wurtzite aluminium nitride (space group P63mc), Si_{Al}-Be_{Al} associate, charge +1, spin 1/2, about Cs symmetry, nucleus: Al with 4 N at 1.89 to 1.90 Å, 2.84 Å from the atom with the most spin by hybrid DFT (HSE06) → ²⁷Al C_Q 1.28 MHz, EFG asymmetry (V_xx − V_yy)/V_zz 0.09, spin density integrated over the atom's Voronoi cell -0.003 electrons, s-orbital spin population in the atom's PAW sphere 0.001 electrons, p-projected spin magnetization within the atom's PAW sphere -0.002 electrons, d contribution to the site's PAW-sphere spin magnetisation -0.001 electrons